Calculated properties

Formula & Symmetry & Case & Functional & Remark & Result \\
\hline
La4C2Cl5 & Immm & r2SCAN structure, axes a < b < c & r2SCAN + spin-orbit coupling & without dispersion, so weakly bound layers or chains may lie too far apart & ρ₀λ product along a (constant mean free path approximation) 24.7 ×10⁻¹⁶ Ω m²; product of bulk resistivity and electron mean free path for current along b, with constant mean free path 222 ×10⁻¹⁶ Ω m²; c-axis ρ₀λ figure of merit in the constant-mean-free-path approximation 3300 ×10⁻¹⁶ Ω m²; ρλ product (constant mean free path, from the direction-averaged conductivity) 66.2 ×10⁻¹⁶ Ω m² \\
RuAl (CsCl prototype), Σ3 (112)[1$\bar{1}$0] symmetric tilt grain boundary, Cu on Al site & - & replacing the most tightly squeezed aluminum atom, one solute atom for every 0.87 nm² & r2SCAN & not checked against measurements; a lower, rearranged form isn't counted; the host has moments that may be an artifact & segregation energy relative to a substitutional site in bulk RuAl (negative = favorable segregation) -0.13 eV \\
MoO$_2$Cl$_2$* + Al* → MoO$_2$Cl* + AlCl* on Mo(110) & - & - & harmonic transition-state theory on rev-vdW-DF2 & this method missed its lab check on barriers; the barrier may be too low, as DFT didn't follow the whole path & common logarithm of the rate constant of the forward reaction in s⁻¹ per site, at 200 °C and unit coverages 4.7; common logarithm of the rate constant of the forward reaction in s⁻¹ per site, at 300 °C and unit coverages 6.1; common logarithm of the rate constant of the forward reaction in s⁻¹ per site, at 400 °C and unit coverages 7.1; common logarithm of the rate constant of the back reaction in s⁻¹ per site, at 300 °C and unit coverages 5.0 \\
C54-titanium disilicide & - & vacancy-assisted diffusion of substitutional Al on Ti sites, path: the lowest for long-range travel within one plane & RPBE & a rival form or path lies close; not checked against measurements & activation volume for migration (positive when the barrier increases with pressure) 10.3 Å^3; strain derivative of the migration barrier for biaxial strain in the (001) plane (tensile positive) -156 meV/%; strain derivative of the migration barrier for uniaxial stress along [100] (tensile strain positive) -33 meV/% \\
silver (Ag) & Fm$\bar{3}$m & migration of the O interstitial, p(H$_2$O) = p(H$_2$) = 1 bar, assuming a dilute solution and no compound formation & PBEsol + harmonic transition-state theory on rescaled r2SCAN geometries and vibrations & the same calculation in r2SCAN missed its lab check on diffusivities & log₁₀ of the permeability Φ (atoms m⁻¹ s⁻¹) at 100 °C -22.8; log₁₀ of the permeability Φ (atoms m⁻¹ s⁻¹) at 400 °C -3.4; log₁₀ of the permeability Φ (atoms m⁻¹ s⁻¹) at 800 °C 5.8 \\
amorphous In-Ga-Zn-O (In:Ga:Zn = 1:3:2) & - & Ga atom (bonded to 4 O; 2.98 Å from the defect) at interstitial H (charge -1; as H on metal; nearest metals Zn at 1.7 Å, Zn at 1.7 Å, Ga at 2.8 Å, Ga at 3.0 Å and Ga at 3.4 Å) & LAK on r2SCAN geometries & such values missed their lab check; a learned potential made the glass; usually not the lowest form at this charge; the sign means little, as η is near 1 & nuclear quadrupole coupling constant C_Q of ⁷¹Ga 9.4 MHz \\
α-quartz silica & - & Pt dopant on a Si site, spin state with total moment 1 μB for defect charge +1 and 2 μB for defect charge 0 & DD-r2SCAN & the spin is unsure; such values missed their lab check & E$_{em}$^vert (e⁻ capture, initial q = +1) 6.49 eV; E$_{abs}$ for electron photoemission to the conduction band from q = 0 (vertical) 9.12 eV; vertical PL energy, valence band hole captured by the defect at q = 0 1.47 eV; vertical optical ionization energy, hole to the valence band, initial charge state +1 4.10 eV \\
gas-phase dissociation TiCpCl3 → TiCl3 + Cp & - & - & ωB97M-V//ωB97X-D3(BJ) & not checked against measurements & bond dissociation energy (BDE) at 0 K 2.95 eV \\
m-hafnium oxide & - & Fe dopant on a Hf site, charge +2, spin 3, about C1 symmetry, nucleus: Hf with 7 O at 2.02 to 2.23 Å, 3.91 Å from the atom with the most spin & r2SCAN on HSE06 geometries & hardly checked against measurements for such a metal; a lower, rearranged state exists; the isotropic part lacks core polarization & ¹⁷⁷Hf isotropic hyperfine parameter a$_{iso}$ -5.01 MHz; ¹⁷⁷Hf dipolar HFC A$_{dip}$ (A∥ = A$_{iso}$ + 2A_dip) 0.13 MHz \\
isolated Ga⁰–Cs⁰ atom pair & - & unrestricted formalism, lowest electronic state obtained & scalar-relativistic ωB97M-V & unlike r2SCAN's & net number of unpaired electrons at 0.35 Å 2; net number of unpaired electrons at 0.4 Å 2 \\
amorphous In-Ga-Zn oxide (In:Ga:Zn = 3:1:1) & - & O atom (bonded to 2 In and 1 Ga; 3.40 Å from the defect) at an O vacancy holding one H (charge +1; as H on metal; the missing O was bonded to 2 In and 1 Zn; nearest metals In at 1.9 Å, In at 2.2 Å, Zn at 3.0 Å, Ga at 3.2 Å and In at 3.7 Å) & r2SCAN & not checked against measurements; a learned potential made the glass; includes a lasting rearrangement of the glass; without the cell's charged background, about 0.2 eV higher per unit of positive charge; with the core hole its sign may differ & initial-state O 1s core-level binding energy shift relative to the O average in the defect-free film -0.05 eV; ΔE$_B$(O 1s, initial state) with respect to the same site in the defect-free cell -0.02 eV \\
GeAsSe & Pnna & N in an interstitial position & DD-RSH-CAM & a lower state may be missing; this method missed its lab check on levels & spectral width of the emission at T = 300 K (h⁺ capture, initial q = -1) 0.28 eV \\
otherwise hydrogen-covered silicon (001)-(2×1) surface with SB steps in the nonrebonded configuration & - & reaction Br* + H* → HBr(g) (recombinative desorption) at two neighbouring atoms of a step's edge (Ge-Br and Ge-H), A = 4.73 nm² per surface cell & rev-vdW-DF2//r2SCAN+rVV10 & r2SCAN+rVV10 missed its lab check on barriers; a spin crossing wasn't calculated; a state with two lone dangling bonds may have a lower, spin-polarized form; its electronic state is in doubt; the saddle may be that of another motion & ΔE‡_overall, largest rise from any state to a subsequent one, desorption step included 2.45 eV \\
aqueous conversion of [La(C2H6O7P2)(H2O)6]⁺ (square antiprismatic, singlet, ligand bound by 2 phosphoryl O, protonated at alcohol O and phosphoryl O ×2) to [La(C2H6O7P2)(H2O)5]⁺ (capped octahedral, singlet, ligand bound by 2 phosphoryl O, protonated at alcohol O and phosphoryl O ×2) & - & balanced by liquid water; ligand, in any protonation state: 1-hydroxyethane-1,1-diphosphonate & LC-ωPBE-D3(BJ)/SMD//B3LYP-D4 with no outer waters & not checked against measurements & standard free energy change ΔG° at 25 °C -4.2 kJ/mol \\
gaseous Ru(EtCp)Me & - & name: (ethylcyclopentadienyl)(methyl)ruthenium & PBE0-D3(BJ)//ωB97X-D3(BJ) & not checked against measurements & first vertical ionization energy 6.96 eV; adiabatic ionisation energy 6.66 eV; vertical electron affinity EA_v 0.16 eV \\
H at the (21-31) twin boundary in hcp Ru & - & interstitial, 1.07 solute atoms per nm² & r2SCAN & - & d$_{min}$(H-Ru) 1.87 Å; Bader charge of the H solute -0.21 e; Δδ$_n$ (normal expansion, relative to clean GB) 0.02 Å \\
amorphous Si$_{30}$B$_8$O$_{72}$ (borosilicate glass, 4 B : 15 Si) & - & reaction Si-O + HF → Si-F + H-O of one molecule with one Si-O bond, a single typical 1.63 Å bond between the attacked Si (bound to 4 O) and the leaving O (bound to 2 Si, bond angle 126°) & transition-state theory on r2SCAN+rVV10 & not checked against measurements; the glass is a bond-switching model; the highest of 2 saddles; no tunnelling or back reaction & log₁₀(k$_0$/s⁻¹) at 25 °C, with the zero-point term absorbed into the prefactor k$_0$ 12.7; log10 of the rate constant in s⁻¹ from the pre-reaction complex at 400 °C 2.2; log₁₀ of the pseudo-first-order rate constant per bond in s⁻¹, in equilibrium with gas at 1 bar and 400 °C -1.8; log₁₀(k$_0$/s⁻¹) at 400 °C, with the zero-point term absorbed into the prefactor k$_0$ 12.1; log10 of the rate constant in s⁻¹ from the pre-reaction complex at 900 °C 6.1; log₁₀ of the pseudo-first-order rate constant per bond in s⁻¹, in equilibrium with gas at 1 bar and 900 °C 1.3 \\
ScF$_3$ bulk & Pm-3m & etch reaction ScF3(s) + 2 pyridine(g) → ScF3(py)2(g) (py = pyridine) & r2SCAN+rVV10 & - & overall energy of reaction per atom etched 1.04 eV \\
In/Nb co-substituted Pca2₁ ZrO$_2$ (In on 6.25% of cation sites, Nb on 6.25% of cation sites) & - & zero external stress, random alloy modelled by one Zr$_{28}$In$_2$Nb$_2$O$_{64}$ SQS & r2SCAN+rVV10 & not checked against measurements & tr(ε$_∞$)/3 5.12 \\
transition state for the gas-phase protolysis reaction SiH(CH$_3$)$_3$ + HCl → SiCl(CH$_3$)$_3$ + H$_2$ & - & along the singlet reaction coordinate & ωB97X-D3(BJ) & - & r_H–H (bond being formed) 0.86 Å; Mayer bond order of the forming H-H bond 0.54 \\
isolated Re⁰–Pb⁰ atom pair & - & collision: head-on, energy: CM frame, electronic state: lowest found & scalar-relativistic CCSD(T) & not checked against measurements; lacks spin-orbit coupling, which matters here & turning-point distance for a collision energy of 1 eV 2.125 Å; turning-point distance for a collision energy of 3 eV 2.025 Å; turning-point distance for a collision energy of 10 eV 1.831 Å; turning-point distance for a collision energy of 100 eV 1.301 Å \\
wet-etch step in which aqueous HF$_2$⁻ breaks the Ge-Si bond of the SiGe cluster model Ge(SiH$_3$)(OH)$_2$-SiH$_3$ & - & 2 extra explicit H2O, [etchant] = 1 M, associative pathway & ωB97M-V/C-PCM//B3LYP-D4 & this method missed its lab check; the change with temperature is unreliable; ωB97M-V's barriers for Ge and SiGe are far above those from measured etch rates & log10 k (Eyring, per bond, k in s⁻¹, 80 °C, 1 M etchant) -7.5 \\
dissociative attachment process e + MoSF$_4$ → F⁻ + MoSF$_3$ in the gas phase & - & - & B2GP-PLYP-D3(BJ)//ωB97X-D3(BJ) & not checked against measurements & thermodynamic threshold energy at 0 K 1.24 eV \\
a single Al adatom on Cu(111) & - & - & RPBE & the same calculation in r2SCAN+rVV10 missed its lab check on metal adatoms & energy of adsorption from the free atom (negative for stable adsorption) -2.638 eV \\